{"compound": "RbPb2PuBr8", "space_group": "P2/m, #10", "method": "r²SCAN+rVV10 shifted to the HSE06 gap", "refractive index at long wavelengths": 1.84, "electronic permittivity": 3.37, "refractive index at 589 nm": 1.87, "birefringence at long wavelengths": 0.048, "birefringence at 589 nm": 0.050, "Abbe number": 32}
{"compound": "MoMnNi2P4", "space_group": "Pmm2, #25", "method": "DFT (r2SCAN)", "shear modulus [GPa]": 97.6, "Young's modulus [GPa]": 244, "Poisson ratio": 0.25, "density [g/cm³]": 6.27, "hydrostatic bulk modulus [GPa]": 163, "universal anisotropy index": 0.17}
{"compound": "Y6Co2Ir", "space_group": "C2/m", "system": "193Ir Mössbauer spectrum", "method": "DFT (r2SCAN)", "mean isomer shift against Ir metal [mm/s]": 1.61}
{"compound": "Nb3C2", "space_group": "R-3c, #167", "method": "DFT (r2SCAN)", "mean Bader basin volume (Nb) [Å³]": 14.0, "mean Bader basin volume (C) [Å³]": 11.5}
{"compound": "MgWB4", "space_group": "Immm, #71", "method": "DFT (r2SCAN)", "width of hyperbolic range [eV]": 0.00, "mean interband ε2 from 800 to 2500 nm": 35}
{"compound": "Ti8Ge2Sb", "space_group": "C2/m, #12", "method": "DFT (r2SCAN)", "nearest neighbours (Ti–Ge) [Å]": 2.63, "nearest neighbours (Ti–Sb) [Å]": 2.77}
{"compound": "Y2IrAuC", "space_group": "P4/mmm, #123", "method": "DFT (r2SCAN)", "elastic constant (C11) [GPa]": 217, "elastic constant (C12) [GPa]": 50.7, "elastic constant (C13) [GPa]": 63.3, "elastic constant (C33) [GPa]": 467, "elastic constant (C44) [GPa]": 37.9, "elastic constant (C66) [GPa]": 44.3}
{"compound": "NiP3O9", "space_group": "Pbcm, #57", "method": "r²SCAN+U", "remark": "elastically unstable", "elastic constant (C11) [GPa]": 77.0, "elastic constant (C12) [GPa]": 25.3, "elastic constant (C13) [GPa]": 18.3, "elastic constant (C22) [GPa]": 98.2, "elastic constant (C23) [GPa]": 33.3, "elastic constant (C33) [GPa]": 156}
{"compound": "Cu2CdSn3S8", "space_group": "R-3m, #166", "method": "DFT (r2SCAN)", "volume [Å³/atom]": 21.9}
{"compound": "Zr4MoAu3", "space_group": "P4/mmm, #123", "method": "DFT (r2SCAN)", "mean Bader basin volume (Zr) [Å³]": 14.8, "mean Bader basin volume (Mo) [Å³]": 21.9, "mean Bader basin volume (Au) [Å³]": 25.2}
{"compound": "LaRh2In", "space_group": "P4/mmm, #123", "method": "DFT (r2SCAN)", "field gradient Vzz (La) [×10²¹ V/m²]": 12.8, "field gradient's asymmetry (La)": 0.00, "quadrupole coupling size (La) [MHz]": 63.9, "highest NQR line (La) [MHz]": 13.7, "field gradient Vzz (Rh) [×10²¹ V/m²]": -5.58, "field gradient's asymmetry (Rh)": 0.78}
{"compound": "Cs2NpO2Br4", "space_group": "C2/m, #12", "method": "r²SCAN+U", "energy of formation [eV/atom]": -2.13}
{"compound": "V2MoGe", "space_group": "P42/mmc", "method": "DFT (r2SCAN)", "interband ε2 (0.5 eV)": 93, "interband ε2 (0.75 eV)": 62, "interband ε2 (1 eV)": 50, "interband ε2 (1.25 eV)": 47, "interband ε2 (1.5 eV)": 40, "interband ε2 (2 eV)": 35}
{"compound": "Ag3NbI2F6", "space_group": "C2/m, #12", "method": "r²SCAN shifted to the HSE06 gap", "onset of direct absorption at 1 per μm [eV]": 3.49, "theoretical onset above band gap [eV]": 0.14, "onset of direct absorption at 10 per μm [eV]": 5.03, "direct absorption at 589 nm [per μm]": 0.00, "efficiency of an ideal solar cell 0.5 μm thick by direct absorption [%]": 1.3}
{"compound": "VAl", "space_group": "P21/m", "method": "DFT (r2SCAN)", "electrons per atom (filled shells, V 3d)": 4.0, "band centre from the Fermi level (filled shells, V 3d) [eV]": -1.90, "electrons per atom (filled shells, Al 3p)": 2.4, "band centre from the Fermi level (filled shells, Al 3p) [eV]": -3.77}
{"compound": "Sc8FeGa3", "space_group": "P6_3mc, #186", "method": "DFT (r2SCAN)", "field gradient Vzz (Fe) [×10²¹ V/m²]": 3.66, "field gradient's asymmetry (Fe)": 0.00, "field gradient Vzz (Ga) [×10²¹ V/m²]": 3.67, "field gradient's asymmetry (Ga)": 0.26, "quadrupole coupling size (Ga) [MHz]": 15.2, "highest NQR line (Ga) [MHz]": 7.67}